Calculations on ScIr4Ga3 (P4/mmm, #123) with r2SCAN yield a n(Ga 4p) per atom summed over filled states of 2.2 and a DOS-weighted average of E − EF over occupied Ga 4p states of -4.90 eV.